Calculated properties

Within SOGGA, AlNiPdHf [No. 186] is found to have a ΔH_f of -0.7 eV per atom.
AgNaF2 [No. 11] was studied in evGW@r²SCAN, where its calculated lowest direct band-gap energy E_dir equals 4.898 eV.
PbGaZn2Li [No. 119] was studied in r²SCAN+SOC, where its calculated band-gap energy equals 0.0 eV.
Within HSE06 hybrid DFT, CsLi2As [Pmmn] (on the lattice of CsLi2Sb) is found to have a calculated lowest direct band-gap energy E_dir of 1.110 eV.
Within DFT (PBEsol), RbNaAuAs [Ama2] is found to have a hole effective mass (harmonic mean over directions) of 0.692 m0.
Within HISS, Sc4Sb3Se [No. 65] is found to have a Debye characteristic temperature from elastic data of 345.4 K.
Within MACE-MPA-0+D3(BJ) (machine-learned potential), PTaO4 [Amm2] is found to have an average volume per atom of 17 A^3/atom.
Within r²SCAN+SOC, Mg2La2Cu2Si3Ge [C2] is found to have a ΔH_f of -0.5 eV per atom.